* RbCdCl3 (P63/mmc), -0.75% biaxial strain in the (10-10) plane: r2SCAN+D3(BJ)-ATM+SOC calculated E_g^dir 4.220 eV